We ran HISS on PdSbF6(001) surface [Fm-3m, cubic] (d_slab = 12.5 Å) and found that its density of states within about 0.2 eV of the Fermi level is 0.368 states/eV per atom.
When TeSe [P212121] is calculated with PBEsol, the shortest distance between two atoms is 2.553 Å.
We ran HSE06 on ordered PbSe0.75Te0.25(100) surface [Imm2, orthorhombic] (d_slab = 12.4 Å) and found that its ionization potential is 4.58 eV.
We ran SCAN+rVV10 on Ta3C2 [R-3m, rhombohedral] and found that its density of states within about 0.2 eV of the Fermi level is 0.275 states/eV per atom.
We ran PBEsol on Ca5AuZn4 [P4/mmm] and found that its energy of formation is -0.31 eV per atom.
We ran TASK on an isolated sheet of Sb2SeTe2 [P21/m, monoclinic] (2L) and found that its electron affinity is 3.95 eV.
We ran PBEsol on a (10-10)-oriented film of Hf6Sn2Ge (thickness: approx. 13 Å, indexing: ordered cell) and found that its lattice constant a is 3.772 Å, its lattice constant b is 7.544 Å, its mean distance to the nearest neighbour is 2.791 Å and its height between the outermost atoms is 11.19 Å.
When MnCu2Ga3 [P4/mmm, tetragonal] is calculated with PBEsol, the volume is 13.0 Å³ per atom.
When a neutral magnesium interstitial in Mg3Y3PtCuZn [P3, trigonal] (supercell size: 27 atoms, reference: pure elements) is calculated with AM05 (remark: doubtful: it includes the strain energy of another functional's geometry), the defect formation energy is 1.77 eV.
When Ga2Te3Se2 [C2/m, monoclinic] is calculated with rVV10 (remark: doubtful), the hole mass (harmonic mean over directions) is 0.502 m_e.
When fluorine substituting for oxygen (site 4 of 6) in ZrW2O8 [Pmn21, orthorhombic] (1 in every 32 substituted) is calculated with r²SCAN, the substitution energy is -0.02 eV.
We ran WC on the neutral boron interstitial in Zr2PdAu3 [P4mm, tetragonal] (supercell size: 24 atoms, reference: pure elements) (remark: doubtful: it includes the strain energy of another functional's geometry) and found that its defect formation energy is 0.40 eV.
When copper substituting for gallium in Mo2GaC MAX phase [P63/mmc, hexagonal] (1 in every 8 substituted) is calculated with r²SCAN, the density of states within about 0.4 eV of the Fermi level is 0.535 states/eV per atom.
We ran PBEsol on CoAgAl2 [I-4m2, tetragonal] (remark: doubtful: the cell is unstable against strain in DFT) and found that its elastic constant C11 is 167.7 GPa, its elastic constant C12 is 187.5 GPa, its elastic constant C13 is 93.07 GPa, its elastic constant C33 is 236.9 GPa and its elastic constant C44 is 61.91 GPa.
We ran r²SCAN on cadmium substituting for aluminum (next to 1 Al) in Ca5Al4 [C2/m, monoclinic] (1 in every 16 substituted) and found that its lattice constant a is 11.08 Å, its lattice constant b is 4.853 Å, its lattice constant c is 10.81 Å, its mean distance from the doped site to its nearest neighbour is 2.705 Å and its change in volume per atom is 0.352 %.
We ran r²SCAN on MgSc3Au2(110) surface [P4/mmm, tetragonal] (d_slab = 9.7 Å) and found that its surface energy is 1.18 J/m².